First-principles data

Within r2SCAN ΔSCF on HSE06 geometries, an As atom (bonded to 1 H at 1.52 Å, 1 Ga at 2.45 Å and 2 In at 2.60 to 2.61 Å; bonded to the added H; 9.4 Å into the In0.5Ga0.5As from the other interface) at As on Ga's site with added H (charge +1; 8.8 Å into the In0.5Ga0.5As from the interface) in a stack of Al2O3 on As-terminated In0.5Ga0.5As(001) (remark: atoms' shifts narrowly missed their lab check; one small model of the interface; the alloy is an ordered stand-in) is found to have an As 3d XPS chemical shift relative to the average binding energy inside defect-free In0.5Ga0.5As of 0.08 eV.